First-principles data

Crystal  Case  Theory  Result
alpha-Al2O3  Ce atom occupying an Al lattice site (Ce_Al), q = +1  PBEsol  distance from Ce to O (the 3 nearest O) 2.06 Å; stretching force constant between Ce and O (the 3 nearest O) 14.7 eV/Å²; distance from Ce to O (the 4th to 6th nearest O) 2.34 Å; stretching force constant between Ce and O (the 4th to 6th nearest O) 3.3 eV/Å²
MgO  Ce atom occupying a Mg lattice site (Ce_Mg), q = +2  r²SCAN  distance from Ce to O (the 6 nearest O) 2.19 Å; stretching force constant between Ce and O (the 6 nearest O) 8.8 eV/Å²